First-principles data

bare Cu(111), ordered monolayer of the carboxylic acid C7H6O2 (R-COOH → RCOO* + ½ H2, R = phenyl), 3.64 molecules per nm², 1 per cell by rev-vdW-DF2 (remark: not checked against measurements) → monolayer formation energy per molecule from the uncoated substrate and the vapor (negative values favorable) -0.88 eV, ΔE_rxn per unit area (vs uncoated surface + gas, negative if exothermic) -3.2 eV/nm², substrate work function before coating 5.07 eV
hydroxylated α-Al2O3(0001), with 15.3 bridging OH per nm², ordered monolayer of the silanetriol C12H28O3Si (O-H* + R-Si(OH)3 → O-Si(OH)2R* + H2O, R = dodecyl), 5.11 molecules per nm², 1 per cell by r²SCAN+rVV10 on rev-vdW-DF2 geometries (remark: not checked against measurements; the silanes aren't cross-linked) → monolayer formation energy per molecule from the uncoated substrate and the vapor (negative values favorable) -0.92 eV
clean tungsten (110) surface, ordered monolayer of the carboxylic acid C12H24O3 (R-COOH → RCOO* + ½ H2, R = 11-hydroxyundecyl), 4.04 × 10¹⁴ molecules/cm², 2 per cell by BEEF-vdW on rev-vdW-DF2 geometries (remark: not checked against measurements) → monolayer formation energy per molecule from the uncoated substrate and the vapor (negative values favorable) -2.46 eV, substrate work function before coating 5.05 eV
adsorbate-free monoclinic WO3(001) surface, ordered monolayer of the phosphonic acid C11H25O3P (R-PO(OH)2 → RPO3H* + H*, R = undecyl, H* on a surface anion), 1.84 × 10¹⁴ molecules/cm², 1 per cell by BEEF-vdW on rev-vdW-DF2 geometries (remark: not checked against measurements; protons moved, so the layer isn't quite the equation's product) → monolayer formation energy per molecule from the uncoated substrate and the vapor (negative values favorable) -2.21 eV
clean molybdenum (110) surface, ordered monolayer of the phosphonic acid C12H11O3P (R-PO(OH)2 → RPO3H* + ½ H2, R = biphenyl-4-yl), 3.58 × 10¹⁴ molecules/cm², 1 per cell by BEEF-vdW on rev-vdW-DF2 geometries (remark: not checked against measurements) → monolayer formation energy per molecule from the uncoated substrate and the vapor (negative values favorable) -2.72 eV, substrate work function before coating 4.79 eV
adsorbate-free monoclinic ZrO2(-111) surface, ordered monolayer of the carboxylic acid C9H18O2 (R-COOH → RCOO* + H*, R = octyl, H* on a surface anion), 2.25 × 10¹⁴ molecules/cm², 1 per cell by r²SCAN+rVV10 on rev-vdW-DF2 geometries (remark: not checked against measurements) → monolayer formation energy per molecule from the uncoated substrate and the vapor (negative values favorable) -3.29 eV
adsorbate-free monoclinic HfO2(-111) surface, ordered monolayer of the thiol C6HF5S (R-SH → RS* + H*, R = pentafluorophenyl, H* on a surface anion), 2.29 × 10¹⁴ molecules/cm², 1 per cell by r²SCAN+rVV10 on rev-vdW-DF2 geometries (remark: not checked against measurements) → monolayer formation energy per molecule from the uncoated substrate and the vapor (negative values favorable) -2.43 eV
TiO2 (anatase, (101) surface, no adsorbates), ordered monolayer of the sulfonic acid C4H10O3S (R-SO3H → RSO3* + H*, R = butyl, H* on a surface anion), 3.45 × 10¹⁴ molecules/cm², 2 per cell by optB88-vdW on rev-vdW-DF2 geometries (remark: not checked against measurements) → monolayer formation energy per molecule from the uncoated substrate and the vapor (negative values favorable) -2.31 eV